DFT results

Task: estimate the HSE06@PBE result for the (010) surface plane of ordered Sn0.5Ge0.5O2 [P21/c, monoclinic] (film thickness 7.0 Å).
Answer: theoretical Eg 3.15 eV

Q: What does HSEsol give for Ga1 In2 N3 [I-4m2, tetragonal]?
A: The theoretical min. direct gap is 0.844 eV.

Q: What does DFT-PBE give for a neutral hydrogen vacancy in monoclinic sodium hydroxide [P21/m, monoclinic] (24-atom host supercell)?
A: The M_tot per cell is 1 Bohr magnetons and the largest local spin magnetic moment μ_spin is 0.458 Bohr magnetons.

Q: What does SCAN give for a (100) film of Ga2O3 (about 12 Å thick, with Al for the outermost Ga)?
A: The E_vac − E_CBM is 4.21 eV.

Task: estimate the DFT-PBEsol result for IrPtO4 [P-421m] (remark: doubtful: it includes the strain energy of another functional's geometry).
Answer: ΔHf -0.71 eV per atom

Q: What does DFT (LDA) give for a sheet of SnGeSe4 [P2/m] (1 layer) (remark: doubtful: the gap is so narrow that the bands may be crossed or inverted)?
A: The theoretical Eg is 0.14 eV.

Task: estimate the SCAN result for the (110) surface of cubic BAs [F-43m] (21.9 Å film).
Answer: E_vac − E_CBM 4.75 eV

Task: estimate the DFT (LDA) result for a neutral oxygen interstitial defect in C1 Si3 [P3m1, trigonal] (36-site supercell, μ_Si at the Si-rich limit) (remark: doubtful: it includes the strain energy of another functional's geometry).
Answer: defect formation energy -3.47 eV

Q: What does DFT (LDA) give for Ba substituting for Sr in Sr2LaFeO6 [R-3] (1 in 6) (remark: doubtful: it includes the strain energy of another functional's geometry)?
A: The substitution energy is 0.05 eV.

Q: What does DFT-PBEsol give for TiGeO4 [Cmmm] (remark: doubtful)?
A: The mean clamped-ion dielectric constant is 5.975 and the static refractive index n(0) averaged over directions is 2.444.

Q: What does DFT-PBEsol give for the (010) surface plane of CrB-type YGe (film thickness 16.1 Å)?
A: The surface energy σ is 1.08 J m-2.

Q: What does PBE0@PBE give for the (100) surface plane of H4 K2 Pt1 [I4/mmm, tetragonal] (film thickness 14.2 Å)?
A: The theoretical Eg is 4.46 eV.